r2SCAN meta-GGA run on Ba3Os5O15 in P4/mbm finished: net spin moment = 0.0 μ_B/atom
r2SCAN+rVV10 run on MgV2Se4 in I-4m2 finished: net spin moment = 0.6 μ_B/atom
r2SCAN+U run on La3Ni2IrO9 in C2/c (remark: the magnetic order is undecided) finished: net spin moment = 0.1 μ_B/atom
r2SCAN meta-GGA run on V5Mn2Zn3 in Pmm2 (remark: the magnetic order is undecided) finished: net spin moment = 0.0 μ_B/atom
r2SCAN meta-GGA run on Lu2MoFe3 in R-3m finished: net spin moment = 0.0 μ_B/atom
r2SCAN+U run on Cr3O5 in P-1 finished: net spin moment = 0.0 μ_B/atom
GGA-PBEsol run on MnNi3 in P63/mmc finished: net spin moment = 1.1 μ_B/atom [experiment: MnNi3 (Cu3Au type, Pm-3m): saturation moment per atom 1.1 μB (0 K, ordered)]
r2SCAN+rVV10 run on Ga3Br5 in Cm finished: net spin moment = 0.0 μ_B/atom
r2SCAN+rVV10 run on HfO(NO3)2 (hafnium oxynitrate) in R-3 finished: net spin moment = 0.0 μ_B/atom
r2SCAN+U run on Fe2W2O9 in Cmc21 finished: net spin moment = 0.0 μ_B/atom
r2SCAN+rVV10 run on GeIr2O7 in Pnma (remark: the magnetic order is undecided) finished: net spin moment = 0.0 μ_B/atom
r2SCAN meta-GGA run on InW2N5 in Pbam finished: net spin moment = 0.0 μ_B/atom
r2SCAN+U run on Ni6PtO8 in Fm-3m finished: net spin moment = 0.0 μ_B/atom
r2SCAN meta-GGA run on Y5Si2 in C2/c finished: net spin moment = 0.0 μ_B/atom
HSE06 hybrid DFT run on Be3BO4 in P-42m finished: net spin moment = 0.0 μ_B/atom
r2SCAN meta-GGA run on MnTiO4 in I41md finished: net spin moment = 0.0 μ_B/atom
r2SCAN meta-GGA run on Ti6Ge in C2/m finished: net spin moment = 0.0 μ_B/atom
r2SCAN meta-GGA run on TaMnCo2 in Fm-3m finished: net spin moment = 1.5 μ_B/atom
r2SCAN+U run on Ni2NbO5 in I4mm finished: net spin moment = 0.0 μ_B/atom
r2SCAN+U run on FeF3 (iron(III) fluoride) in Pmma finished: net spin moment = 0.0 μ_B/atom
OFR2 run on Cu2Sb-type diiron arsenide finished: net spin moment = 0.0 μ_B/atom
r2SCAN meta-GGA run on ScW in R-3m finished: net spin moment = 0.0 μ_B/atom
r2SCAN+rVV10 run on BiSnGeO5 in P4/mmm finished: net spin moment = 0.0 μ_B/atom
r2SCAN meta-GGA run on Cr5Ge in C2/m finished: net spin moment = 0.0 μ_B/atom
r2SCAN+U run on Ni2ScNbO6 in P21/c finished: net spin moment = 0.0 μ_B/atom
r2SCAN+U+rVV10 run on LaFeSnO5 in P4/nmm finished: net spin moment = 0.0 μ_B/atom
r2SCAN+rVV10 run on Mn2VS3 in Pbcm finished: net spin moment = 0.0 μ_B/atom
r2SCAN+rVV10 run on InBS3 in R-3 finished: net spin moment = 0.0 μ_B/atom
r2SCAN meta-GGA run on Sc2Co3Ni5 in R-3m finished: net spin moment = 0.6 μ_B/atom
r2SCAN meta-GGA run on NbMnP in Pnma finished: net spin moment = 0.0 μ_B/atom
r2SCAN meta-GGA run on GdWC2 in Pnma (remark: the magnetic order is undecided) finished: net spin moment = 0.0 μ_B/atom
r2SCAN meta-GGA run on BaIrGe3 in I4mm finished: net spin moment = 0.0 μ_B/atom